## Ba₄SI₃ [P2/c, no. 13]
r2SCAN+rVV10, from the optical spectrum results
plasma energy of the free electrons: 2.54 eV

## La₅Pd₅Cu₂ [C2/m, no. 12]
r2SCAN, from the optical spectrum results
plasma energy of the free electrons: 2.84 eV